transition-state theory on rev-vdW-DF2//r²SCAN+rVV10 (no better than guessing on published processes) gives the initial uptake of MoCl5 with no inhibitor on bare C54-TiSi2(001) vs. a-SiO2 (4.1 OH/nm²) (10 Pa precursor partial pressure) (remark: this method missed its lab check on sticking probabilities; first steps on ideal surfaces, not a film's selectivity; one patch of a glass that a learned potential made; the slab has a lower form; this approach missed its lab check on selectivity; uptake on SiO2 may be too low; uptake on TiSi2(001) may be too high) a log10 of the uptake rate on TiSi2(001) over that on SiO2 (250 °C) of 2.0, a log10 of the uptake rate on TiSi2(001) over that on SiO2 (400 °C) of 2.5 and a log10 of the uptake rate on TiSi2(001) over that on SiO2 (550 °C) of 2.8.